Simulation summary

Crystal & Space group & System & expt. & Theory & Remark & ΔH$_{f}$ [eV per atom] \\
\hline
cubic MgCdIn$_{4}$O$_{8}$ & F$\bar{4}$3m, no. 216 & - & - & MS2 & doubtful: it includes the strain energy of another functional's geometry & -1.71 \\
monoclinic Hf$_{3}$S$_{5}$Se & Cm, no. 8 & - & - & r²SCAN+D3(BJ) & - & -1.83 \\
trigonal ordered InAs$_{0.5}$Sb$_{0.5}$ & P3m1, no. 156 & - & - & SCAN & doubtful: it includes the strain energy of another functional's geometry & -0.21 \\
PtPdTe4 & P21/c & - & - & LDA & doubtful: it includes the strain energy of another functional's geometry & -0.25 \\
monoclinic Ti$_{2}$GaSeS$_{2}$ & C2, no. 5 & - & - & MACE-MPA-0 (machine-learned potential) & - & -0.79 \\
trigonal ordered Sn$_{0.5}$Ge$_{0.25}$Si$_{0.25}$ & P3m1, no. 156 & - & - & r2SCAN & doubtful: it includes the strain energy of another functional's geometry & 0.13 \\
monoclinic AlIn$_{3}$P$_{2}$Sb$_{2}$ & Cm, no. 8 & - & - & PET-MAD-S 1.6 (machine-learned potential) & - & -0.30 \\
rhombohedral GaInO$_{3}$ & R$\bar{3}$, no. 148 & - & - & MACE-MPA-0 (machine-learned potential) & - & -1.84 \\
monoclinic Sn$_{2}$Ge$_{3}$SiN$_{8}$ & Pm, no. 6 & - & - & AM05 & - & -0.11 \\
tetragonal LiBe$_{2}$PbGe & P4/nmm, no. 129 & - & - & PBE & - & 0.19 \\
monoclinic Si$_{2}$CSn & Cm, no. 8 & - & - & r2SCAN & - & 0.46 \\
cubic Co$_{3}$RuSi$_{8}$ & Pm$\bar{3}$m, no. 221 & - & - & PBEsol & doubtful: it includes the strain energy of another functional's geometry & -0.47 \\
trigonal Si$_{3}$GeSn$_{2}$ & P3m1, no. 156 & - & - & r2SCAN & - & 0.20 \\
NbWS2Se2 & Pm & - & - & LDA & doubtful: it includes the strain energy of another functional's geometry & -0.91 \\
monoclinic ordered GeS$_{0.5}$Se$_{0.5}$ & P2$_{1}$/m, no. 11 & two-dimensional crystal, number of layers: 1 & - & PET-OMat-S (machine-learned potential) & doubtful: it includes the strain energy of another functional's geometry & -0.21 \\
trigonal Ta$_{3}$Pb$_{3}$Se$_{4}$S$_{2}$ & P321, no. 150 & - & - & PBE & - & -0.76 \\
SnGeSi4O12 & C2 & - & - & PBEsol & - & -2.39 \\
RbLi2Au3 & P-3m1 & - & - & r²SCAN+SOC & - & -0.35 \\
monoclinic Co$_{3}$NiCu$_{2}$ & C2/m, no. 12 & - & - & PBE & - & 0.13 \\
15R-ZnS & - & - & ZnS (sphalerite, F-43m): formation enthalpy -205 kJ/mol & PET-OMat-S+D3(BJ) (machine-learned potential) & - & -0.87 \\
monoclinic ordered Sn$_{0.5}$Si$_{0.5}$O$_{2}$ & P2$_{1}$/c, no. 14 & - & - & PBE & - & -1.91 \\
monoclinic HfSnS$_{2}$Se$_{2}$ & P2/m, no. 10 & two-dimensional crystal, number of layers: 1 & - & SevenNet-0+D3(BJ) (machine-learned potential) & - & -0.90 \\
monoclinic InGa$_{3}$AlPAs$_{4}$ & Cm, no. 8 & - & - & LAK & doubtful: it includes the strain energy of another functional's geometry & -0.49 \\
rhombohedral Li$_{4}$NCl & R$\bar{3}$m, no. 166 & - & - & PBEsol & - & -0.93 \\
Cd3MgZn2Te6 & P31m & - & - & SevenNet-l3i5 (machine-learned potential) & - & -0.53 \\
monoclinic AlIn$_{3}$PAs$_{3}$ & Pm, no. 6 & - & - & PBE & - & -0.30 \\
Ni4As3Bi & Imm2 & - & - & LDA & doubtful: it includes the strain energy of another functional's geometry & -0.19 \\
Ca3Ag3AsP2 & P-62m & - & - & r2SCAN & - & -0.88 \\
AlInTeSe & - & sheet & - & r2SCAN & - & -0.60 \\
monoclinic Bi$_{2}$TaNbO$_{8}$ & Pm, no. 6 & - & - & TPSS & doubtful: it includes the strain energy of another functional's geometry & -1.97 \\
tetragonal FeTe & - & - & - & PBE+D3(BJ) & - & -0.07 \\
orthorhombic Rb$_{2}$Ca$_{2}$Cl$_{5}$Br & Cmmm, no. 65 & - & - & LDA & - & -2.44 \\